Calculated properties

At the r2SCAN meta-GGA level, the La-Pd-Zn compound La₂Pd₂Zn₃ (C2/m) shows a Zn 3d electron count per atom (filled states) of 10 and a centre of gravity of the occupied Zn 3d states with respect to the Fermi energy of -7.39 eV. At the r2SCAN+U level, Ni1 O7 P2 (C2) shows an energy above the convex hull of 226 meV per atom and a density of 3.31 g cm⁻³.